Computed values

We ran r²SCAN with spin-orbit coupling on Ag2TeS3 (Cmc21) and found that its electronic band gap E_g at the r²SCAN+SOC level is 1.41 eV.